Computed values

reaction Ru(dmbd)(CO)* → Ru(CO)* + dmbd* on Ru(10-15), dmbd: 2,3-dimethylbutadiene
functional: optB88-vdW//rev-vdW-DF2
remark: the same calculation in rev-vdW-DF2 missed its lab check; the saddle has no imaginary mode on a rigid slab; the barrier may be too low, as DFT didn't follow the whole path
activation barrier from the adsorbed reactant: 0.37 eV